First-principles data

At the r2SCAN level, Ti$_{4}$Ni$_{15}$Sb [P4/mmm] shows an optical dielectric constant (real part, 633 nm) of -3.3 and an absorptive part ε$_{2}$ of the complex permittivity for 633 nm light of 43.

According to r2SCAN, YScPd2Ga2 [P-3m1] has an optical dielectric constant (real part, 633 nm) of -3.5 and an absorptive part ε$_{2}$ of the complex permittivity for 633 nm light of 12.

According to r2SCAN, Pd$_{5}$Si [C2/m] has a ħω_p (intraband, unscreened) of 4.14 eV, a minimum Drude plasma frequency over polarization directions of 3.84 eV, a −Re(ε)/Im(ε) at a wavelength of 633 nm of 0.53, an α$_{s}$ (opaque sample) of 34 %, a visible transmittance T$_{vis}$ at a film thickness of 10 nm of 24 % and a spectral width of the hyperbolic regime of 0.00 eV.

At the r2SCAN+rVV10 level, Ba$_{2}$AgS$_{2}$I$_{2}$ [I4/mmm] shows a DOS(E$_{F}$) (with SOC) of 0.11 per eV per atom.

According to r2SCAN+rVV10, Ag$_{3}$SbSe$_{4}$ [Pmn2$_{1}$] has an effective mass of holes in the a direction of 0.44 m₀, a hole effective mass along [010] of 3.3 m₀ and an effective mass of holes in the c direction of 7.4 m₀.

At the r2SCAN level, SmMgPt [P-62m] shows a density of states at the Fermi level of 0.81 per eV per atom.

According to r2SCAN, HfNi$_{2}$Pt [P4/mmm] has a DOS(E$_{F}$) (with SOC) of 0.17 per eV per atom and a SOC-corrected cohesive energy of 5.82 eV atom⁻¹.

According to r2SCAN+rVV10, K$_{3}$Pa$_{3}$PuSe$_{8}$ [R$\bar{3}$m] has a formation energy from the elements of -1.64 eV atom⁻¹.